[r2SCAN-D4//ωB97X-D3(BJ)] gas-phase addition RuO4 + SiCl(CH3)3 → RuO3(Si(CH3)3(O))Cl (remark: not checked against measurements): activation enthalpy ΔH‡ at 298 K for the singlet pathway from isolated reactants = 126.0 kJ mol⁻¹